{"compound": "Ba2IrNiZn6", "space_group": "R-3m", "method": "MACE-MPA-0 (machine-learned potential)", "minimum optical phonon frequency ω_min at the Γ point (imaginary modes negative) [cm^-1]": 37.67}